First-principles data

the gas-phase reaction ScCl → Sc + Cl | PBE0-D3(BJ) (remark: a ground state's spin is unsure) | reactant Sc-Cl distance to the leaving group 2.251 Å | summed Wiberg-Mayer bond order to the departing ligand 1.02 | relaxed force constant of the breaking bond 208 N/m | sum of Bader atomic charges over the leaving ligand in the reactant -0.71 e | De (frozen fragment geometries) 454 kJ mol⁻¹